r2SCAN+rVV10 gives Sr2TeCl2 (No. 166) (in the Sr2TeBr2 lattice) a theoretical smallest direct gap of 3.398 eV.
TASK gives VAg8 (No. 139) a density of states within about 0.2 eV of the Fermi level of 0.420 states/eV per atom, a spin polarisation near the Fermi level of 37.64 % and a largest spin moment on one atom of 3.014 μB.
DFT (LDA) predicts that MgAu2CoC (P4/mmm) (on the lattice of MgRh2CoC) has a net moment of 0.00 μB/atom.
sX-LDA gives TlCuF3 (No. 221) a net moment of 0.20 μB/atom.